Simulation summary

InGaS2 [P-6m2] | PBE+D3(BJ) | bulk modulus 32 GPa
InAsNi2O6 [R3] | DFT (PBEsol) | magnetic moment 0.00 μB/atom
Zr$_{3}$N$_{2}$O$_{3}$ [No. 36], +2% (100) biaxial strain, out-of-plane dimension fixed | MACE-MPA-0 (machine-learned potential) | energy relative to the unstrained cell 12.16 meV/atom | mean in-plane stress, positive in tension 6.243 GPa
molybdenum diboride [No. 194] | PW91 | density of states within about 0.4 eV of the Fermi level 0.293 states/eV per atom
GaAlAsSb [No. 25] | HSE06@PBE | calculated smallest direct gap 0.794 eV
Sr$_{2}$TiRuO$_{6}$ [No. 123], at 2 gigapascals | DFT (PBE) (remark: doubtful) | magnetic moment 0.07 μB/atom
Cu$_{2}$InAlTe$_{4}$ [No. 82], +1.2% [110] uniaxial strain | DFT (PBEsol) | electron effective mass 0.06 m_e
CrNiSe$_{2}$ [No. 164] | MACE-MPA-0 (machine-learned potential) | bulk modulus 85 GPa
rock salt aluminum nitride | GW (G0W0@PBE) | calculated band gap 6.26 eV [experimental value: AlN (phase not stated): band gap 6.2 eV (298 K, second group's measurement, ±0.1 eV, optical absorption)]
PtNi$_{4}$ [No. 12], FM spin arrangement | DFT (PBEsol) | density of states within about 0.4 eV of the Fermi level 1.503 states/eV per atom | spin polarisation near the Fermi level -56.85 % | largest spin moment on one atom 0.654 μB
Cu2ZnTiS4 [I-4] | MACE-MPA-0 (machine-learned potential) | volume 19.4 Å³/atom
Cd$_{2}$Hg$_{2}$S$_{3}$Te [No. 156] | MACE-MPA-0 (machine-learned potential) | elastic constant C44 11.73 GPa | Poisson's ratio (Hill average) 0.351 | longitudinal speed of sound in a polycrystal 3.144 km/s | transverse speed of sound in a polycrystal 1.508 km/s | elastic Debye temperature 163.8 K
In2TeS [Fmmm] | DFT-LDA | formation energy -0.34 eV/atom
Y$_{6}$ScGaN$_{8}$ [No. 12], -0.5% [001] uniaxial strain | DFT (PBE) | longest distance from Y to its first shell of neighbours 2.457 Å | mean transverse strain 0.114 %
WCu [P4/nmm] | DFT (PBE) | formation energy 0.34 eV/atom
PdPtSn$_{2}$ [No. 31] | MACE-MPA-0 (machine-learned potential) | volume 20.1 Å³/atom